| compound | symmetry | method | remark | enthalpy of formation [eV atom⁻¹] |
|---|---|---|---|---|
| GaAlNSb | P-4m2, #115 | LDA | - | -0.25 |
| Ti2CoAl8 | P4/mmm, #123 | SCAN | - | -0.43 |
| PtIn4 | Pm-3m, #221 | PET-OMat-S (machine-learned potential) | - | -0.10 |
| ordered In0.2Al0.8Sb | Imm2, #44 | LDA | - | -0.18 |
| Pb2OFI | Cmme, #67 | LDA | doubtful: it includes the strain energy of another functional's geometry | -1.63 |
| Mg2SiGeSe6 | R3, #146 | LDA | - | -0.54 |
| TiRu2NiAl2 | Cmmm, #65 | optB86b-vdW | doubtful: it includes the strain energy of another functional's geometry | -0.72 |
| NaLiHfF6 | P312, #149 | PET-MAD-S 1.6 (machine-learned potential) | - | -3.68 |
| Mg4As2O | I4/mmm, #139 | HSE06 | - | -1.26 |
| Sr4Cd | Pm-3m, #221 | vdW-DF2 | - | -0.06 |
| Sr2IrPdN2 | Pmmm, #47 | HSE06 | doubtful: it includes the strain energy of another functional's geometry | -0.51 |
| VMoN2 | Amm2, #38 | optB86b-vdW | doubtful: it includes the strain energy of another functional's geometry | -1.00 |
| LiHfRhGe | F-43m, #216 | RPA@r²SCAN | - | -0.74 |
| Zn2PBr | I-42d | r²SCAN+D3(BJ)-ATM | - | -0.62 |
| ZrSn2S5Se | P3m1, #156 | rVV10 | - | -0.84 |
| Sr2PtCu3 | R-3m, #166 | WC | doubtful: it includes the strain energy of another functional's geometry | -0.23 |